formula, space group, system, functional, remark, result
"hydroxylated α-cristobalite SiO2(101) (single silanols, 4.9 OH/nm²)", -, "Mo atom (in Cl2HMoO2; bonded to 2 O and 2 Cl, and to O of the surface) of the adsorbed product of the step O-MoOCl3* + H2O → O-MoOCl2(OH)* + HCl (earlier: MoOCl4 binds at O-H and loses Cl as HCl), θ = 0.61 nm⁻²", r2SCAN on r2SCAN+rVV10 geometries, "the product may have lower forms; less sure, as electrons probably drifted into a level that the hole pulls down", "final-state Bader charge of Mo, including the core-hole charge 2.32 e; gain in QTAIM electron population of the adsorbate due to the core hole (exaggerates the charge transfer) 0.37"
(111) surface of iridium with 25% of its fcc hollows occupied by oxygen in a 2×2 superstructure, -, "Mo atom (bonded to 6 F, and to O of the surface) of intact adsorbed MoF6, θ = 0.98 nm⁻²", r2SCAN on r2SCAN+rVV10 geometries, "partly dissociated, with a bond stretched by over 18%; a bond of the surface opens", "Bader charge on Mo in the ground state 3.03 e; final-state Bader charge of Mo, including the core-hole charge 2.64 e; gain in QTAIM electron population of the adsorbate due to the core hole (exaggerates the charge transfer) 1.08"
clean h-La2O3(0001) surface, -, "Mo atom (in ClMoO2; bonded to 2 O and Cl, and to 2 O of the surface) of the adsorbed product of the step MoO2Cl2 → MoO2Cl* + Cl*, θ = 0.83 nm⁻²", r2SCAN on r2SCAN+rVV10 geometries, the product may have lower forms, Bader charge on Mo in the ground state 2.61 e
adsorbate-free Mo(110), -, "surface Mo atom (bonded to 10 Mo, and to Cl of the adsorbate; 0.1 Å above the adsorbate-free surface's top heavy atom; one of 4 alike) beside intact adsorbed Si2Cl6, θ = 0.89 nm⁻²", r2SCAN on r2SCAN+rVV10 geometries, "at best metastable, as a reacted form is lower", "Bader charge on Mo in the ground state 0.06 e; final-state Bader charge of Mo, including the core-hole charge -0.38 e"
Mo atom dissolved interstitially in amorphous SiOCN with 11% H content, -, "q = 0, mean over supercells", r2SCAN, the glass is a bond-switching model; an electronic state is unsure, "QTAIM charge of Mo at the transition state of migration 1.10 e; total magnetisation at the diffusion saddle point 4 Bohr magnetons; NN distance of Mo (migration transition state, TS) 1.72 Å; distortion energy of the amorphous matrix at the saddle point for migration 6.50 eV"
Nb2N, P-31m, Mo migration by the interstitial mechanism, r2SCAN, -, "QTAIM charge of Mo in the ground-state configuration -0.96 e; local magnetic moment on Mo in the most stable configuration 0.0 Bohr magnetons; defect-induced volume change upon relaxation, lowest-energy state 19.9 Å3; nearest molybdenum-niobium separation in the lowest-energy state 2.21 Å"
Mo(110)/amorphous Al2O3/Mo(110) with an excess of 6.2 O atoms nm⁻², -, Mo atom (bonded to 3 O at 2.09 to 2.14 Å and 4 Mo at 2.72 to 3.20 Å; in the electrode's outer plane) in a stack, r2SCAN, "one small model of the interface; the stack has a lower, rebuilt form", Bader charge on Mo in the ground state 0.73 e
(10-10) surface of AlN with one NH2 group bound to each outermost aluminum atom and one hydrogen atom to each outermost nitrogen atom, -, "Mo atom (in ClMoO2; bonded to 2 O and Cl, and to 2 N of the surface) of the adsorbed product of the step N-H* + MoO2Cl2 → N-MoO2Cl* + HCl, θ = 1.08 nm⁻²", r2SCAN on r2SCAN+rVV10 geometries, the product may have lower forms, Bader charge on Mo in the ground state 2.50 e
(-111)-oriented monoclinic HfO2 after surface hydroxylation (2.3 × 10¹⁴ terminal and 2.3 × 10¹⁴ bridging OH groups/cm²), -, "Mo atom (bonded to 6 F, and to 2 O of the surface) of intact adsorbed MoF6, θ = 0.76 nm⁻²", r2SCAN on r2SCAN+rVV10 geometries, "partly dissociated, with a bond stretched by over 18%", Bader charge on Mo in the ground state 3.05 e
amorphous Si3N4 with 4.3 NH2 and 4.3 NH per nm², -, "Mo atom (in C6MoO6; bonded to 6 C) of reacted Mo(CO)6 (turned into C6H2MoNO6 (with NH2 from the slab, on Si)), coverage 0.86 per nm²", r2SCAN on r2SCAN+rVV10 geometries, "one small patch, and a learned potential made the glass; the surface is metastable, as it has a lower form; other products may be lower", "Bader charge on Mo in the ground state 1.39 e; final-state Bader charge of Mo, including the core-hole charge 1.09 e; gain in QTAIM electron population of the adsorbate due to the core hole (exaggerates the charge transfer) 0.13"
2H-MoS2, P63/mmc, "vacancy of S next to a vacancy of S, 2H polytype, at the measured lattice, charge 0, atom: Mo with 4 S at 2.39 Å and 2 Mo at 2.85 Å, 2.3 Å from the defect", r2SCAN, the vacancy's electrons may be shared out unevenly, ground-state Bader charge of Mo 0.89 e; change in Mo Bader charge relative to the perfect crystal -0.35 e
one Mo atom on free-standing graphene with a single C vacancy, -, where it lands, r2SCAN+rVV10, -, "Q_B(Mo) 1.20 e; Hirshfeld atomic spin moment, Mo 1.76 Bohr magnetons; net magnetic moment (spin) 2 Bohr magnetons; closest Mo–C distance 1.95 Å"
interstitial Mo in amorphous In2O3, -, "q = +6, mean over supercells", r2SCAN, a learned potential made the glass; a saddle is unconfirmed, "QTAIM charge of Mo at the transition state of migration 2.72 e; total magnetisation at the diffusion saddle point 0 Bohr magnetons; NN distance of Mo (migration transition state, TS) 1.76 Å; distortion energy of the amorphous matrix at the saddle point for migration 13.48 eV"